Calculations on an As dopant on an O site (4-fold site) in bridgmanite (magnesium metasilicate) (1 in every 24 substituted) with DFT (PBEsol) yield a substitution energy E_sub of 10.70 eV.

With vdW-DF-cx, we obtain for NbWV2S8 in Pmm2 a density of states N(E) averaged over approximately EF ± 0.4 eV of 0.530 states/eV per atom, a spin polarization around the Fermi energy of -7.12 % and a max. atomic spin moment ms of 1.019 Bohr magnetons.

Calculations on a neutral Ti vacancy in Ti2TaMo6 in C2/m (27-atom cell, from the pure elements) with DFT (PBEsol) yield a ΔEf of 3.30 eV.

Calculations on CuZnO2 in P3m1 with WC (remark: doubtful: it includes the strain energy of another functional's geometry) yield an E_form of -0.90 eV/atom.